DFT results

r2SCAN+rVV10//rev-vdW-DF2 run on reaction Ru(chd)(CO)3* → Ru(CO)3* + chd* on Ru(10-15) precovered with 5.9 NH per nm², 1.69 nm² cell, chd: 1,3-cyclohexadiene (remark: the same calculation in rev-vdW-DF2 missed its lab check on clean surfaces' barriers; the layer rearranges into a higher form than its reference, and a lower one may exist; an adsorbed state may be short-lived; the search may have missed a lower arrangement of the layer; DFT didn't follow the whole path) finished: transition-state energy relative to the adsorbed reactant = 1.39 eV
r2SCAN+rVV10//rev-vdW-DF2 run on the reaction Rh(acac)3* → Rh(acac)2* + acac* on Rh(211) precovered with 11.2 B per nm², 1.78 nm² cell, acac: acetylacetonate (remark: the same calculation in rev-vdW-DF2 missed its lab check on clean surfaces' barriers; the surface itself rearranges; the energy of spin polarization is rev-vdW-DF2's; DFT didn't follow the whole path; the slab's lower magnetic state isn't used) finished: transition-state energy relative to the adsorbed reactant = 1.31 eV
optB88-vdW//rev-vdW-DF2 run on CH₃OH* → CH₃O* + H* on Ir(111) precovered with 9.7 O/nm², supercell area of 1.03 nm² (remark: the same calculation in rev-vdW-DF2 missed its lab check on clean surfaces' barriers; the layer rearranges into a higher form than its reference, and a lower one may exist; the barrier may be too high, as the path starts above the reactants' lowest state; the search may have missed a lower arrangement of the layer) finished: transition-state energy relative to the adsorbed reactant = 1.41 eV, reverse reaction barrier with respect to separately adsorbed products = 0.34 eV
RPBE//rev-vdW-DF2 run on formation of N₂* and O* from N₂O* on the Mo(110) slab with Cp preadsorbed at a surface density of 2.3 nm⁻², supercell area of 1.75 nm² (remark: an adsorbed state may be short-lived; it may split as it lands) finished: transition-state energy relative to the adsorbed reactant = 0.04 eV